Computed values

| Formula | Symmetry | Theory | Overall proportion of CBM spin polarization along one axis from r2SCAN [%] | Valley splitting energy at the top of the valence band with the r2SCAN meta-GGA [meV] |
|---|---|---|---|---|
| half-Heusler HfRhSb | F-43m, No. 216 | r²SCAN with spin-orbit coupling | 33 | 0.000 |